{"compound": "Ge2H6O2Se", "space_group": "Cmcm", "method": "rVV10", "incompressibility [GPa]": 13}
{"compound": "C8H10N2O6", "space_group": "P1", "method": "HSE06+D3(BJ)", "calculated smallest direct gap [eV]": 4.563}